Computed values

crystal; symmetry; functional; ΔHf [eV/atom]; measured
Sc₂S₃ (scandium sulfide); Immm; r2SCAN meta-GGA; -2.18; Sc2S3 (Fddd): formation enthalpy = -1171.5 kJ/mol, or -2.4284 eV/atom (298 K)
Ti3Sn7O20; Cmmm; r2SCAN meta-GGA; -2.28; -
ZnAlGeN₃; C222; r2SCAN meta-GGA; -0.73; -
LiGaO₂ (lithium gallium oxide); Cm; r2SCAN meta-GGA; -2.19; -
Dy₂Ni₂Sb (dysprosium nickel antimonide); P4/mbm; r2SCAN meta-GGA; -0.68; -
Hf2CTe; P63/mmc; r2SCAN meta-GGA; -0.94; -
MoBO₃; R3̄c; PBE0; -2.11; -
Ba-Ca-Bi compound BaCa₂Bi₃; Cmcm; rev-vdW-DF2; -0.83; -